DFT results

mBEEF gives a neutral vacancy on the Al sublattice (site 5 of 5) in Al5Ga3N7As [Cm, No. 8] (calculated in a cell of 32 atoms) a DOS within ~0.4 eV of E_F of 0.215 states/eV per atom.